Within hybrid DFT (HSE06), Sr3Ta2O8 (space group I41/a) is found to have a formation energy of -3.06 eV per atom.
CoNbO4(100) surface (space group I41md) was studied in band alignment in G0W0 (on r2SCAN's bands), where its ionisation energy by G0W0 equals 7.42 eV and its electron affinity by G0W0 at the most stable face equals 5.46 eV.
Hf3CuO (space group Cmcm) was studied in r2SCAN+rVV10, where its volume equals 15.6 Å³ per atom.
Within r2SCAN, with faces that a learned potential relaxed and DFT didn't, CaBiO2Cl (space group P21/m) is found to have a formation energy of a 5 nm particle, from slabs that a learned potential relaxed and DFT didn't of -2.143 eV per atom.
Within r2SCAN+rVV10, ThCu4Al8 (space group I4/mmm) is found to have a formation energy of -0.30 eV per atom.
Within RPBE, PuIrGe2(105) surface (space group Immm) is found to have an adsorption energy of CO by RPBE of -1.476 eV.
Within r2SCAN+rVV10, RaCu (space group P63/mmc) is found to have a shear modulus of 7 GPa and a Young's modulus of 18 GPa.
HfCoAl2 (space group Cmcm) was studied in DFT (r2SCAN), where its resistivity at 300 K of a square wire 8 nm wide in r2SCAN equals 24.5 μΩ cm.
fergusonite ErNbO4 was studied in DFT (r2SCAN), where its shear modulus equals 66 GPa and its Young's modulus equals 175 GPa.
Bi3O2S3(001) surface (space group I4/mmm) was studied in band alignment in G0W0 (on r2SCAN's bands), where its ionisation energy by G0W0 equals 5.42 eV and its electron affinity by G0W0 at the most stable face equals 4.43 eV.
Zr15ReO32(230) surface (space group P1) was studied in DFT (r2SCAN), where its surface energy equals 1.30 J/m².
Within the study of adsorption in HSE06 (starting from r2SCAN+rVV10's structures), InSb3Se6(10-2) surface (space group P21/m) is found to have an adsorption energy of CO by HSE06 of -0.03 eV.
Within DFT (r2SCAN), Ti4PbC3(0001) surface (space group P63/mmc) is found to have a work function of 4.74 eV.
Within DFT (r2SCAN), Ir4Zn3Si (space group Im-3m) is found to have a formation energy of -0.36 eV per atom.
Within RPBE, SrPdSn3(112) surface (space group I4mm) is found to have an adsorption energy of H by RPBE of 0.22 eV, an adsorption energy of S by RPBE of -0.78 eV and an adsorption energy of H less that of S by RPBE of 1.00 eV.
Within DFT (r2SCAN), NaCaYCdF8 (space group I-4m2) is found to have a mean linear thermal expansion at 300 K in the full quasi-harmonic approximation by r2SCAN of 22.9 10⁻⁶/K and a share of the positive part of the expansion at 300 K that modes with a negative Grüneisen parameter cancel, by r2SCAN of 0.00 %.
Within DFT (r2SCAN), KCdAs (space group P63/mmc) is found to have a formation energy of -0.55 eV per atom.
Within DFT (r2SCAN), Ga2Al2GeO8 (space group C2/m) is found to have a density of 4.91 g/cm³, an energy above competing phases of 5 meV/atom and a cohesive energy of 5.53 eV/atom.
The (010) surface of Hg8Cd3FeTe12 (space group P1) was studied in r2SCAN+rVV10, where its surface energy equals 0.28 J/m².
The Ge_As defect in ordered Ga0.875Al0.125As (space group F-43m) was studied in the study of a defect (r2SCAN, against HSE06's band edges), where its defect's formation energy in mid-gap, under the growth that favours it equals 0.17 eV.
The (001) surface of Sc5MgCo4 (space group P4/mmm) was studied in DFT (r2SCAN), where its surface energy equals 0.95 J/m².
orthorhombic LaInO3 (space group Pnma) was studied in G0W0 with spin-orbit coupling, where its theoretical band gap equals 4.70 eV.
MgTaN2 (space group R-3m) was studied in DFT (r2SCAN), where its formation energy equals -1.27 eV per atom.
Within DFT (r2SCAN), Ag2P3O9(10-12) surface (space group P63/mcm) is found to have a work function of 8.04 eV.
Within r2SCAN+rVV10, ZrSi2O6 (space group C2/c) is found to have a volume of 12.7 Å³ per atom.
Within DFT (r2SCAN), Ca2IrSi (space group Amm2) is found to have a magnetic moment of 0.00 μB per atom.
Within G0W0 with spin-orbit coupling, BiIn2GaS6 (space group P21/m) is found to have a theoretical band gap of 2.59 eV.
Within r2SCAN+rVV10, rock-salt CaS (space group Fm-3m) is found to have a bulk modulus of 63 GPa. In the lab, it shows a bulk modulus of 64 GPa.
SiTe (space group Cmc21) was studied in hybrid DFT (HSE06), where its theoretical band gap equals 0.99 eV. In the lab, SiTe (amorphous) shows an optical gap of 1.24 eV (mobility edge to mobility edge transition, pump-probe reflectivity).
Within a fit to the RPA's screening (on r2SCAN's bands), ordered Hg0.75Zn0.25S (space group P-43m) is found to have an inverse range of the screening of 1.22 Å⁻¹.
Cu4Si (space group I4/m) was studied in DFT (PBEsol), where its volume equals 11.5 Å³ per atom.
Within hybrid DFT (HSE06), CaBi4O9 (space group P2/c) is found to have a theoretical least direct gap of 2.37 eV and a theoretical band gap with spin-orbit coupling of 2.13 eV.